First-principles data

Compound	Space group	Method	Remark	Energy of formation [eV/atom]	experiment
Pt5Ge	C2/m	RPA@r2SCAN	doubtful: it includes the strain energy of another functional's geometry	-0.14	-
K2NbCl2Br4	C2/m	PBEsol	-	-1.49	-
CBrN	R3m	r2SCAN+D3(BJ)+SOC	-	0.38	CBrN (Pmmn): formation enthalpy = 33.58 kcal/mol, or 0.4854 eV/atom (298 K)
PtCoTi6	I4/mmm	PBEsol	-	-0.35	-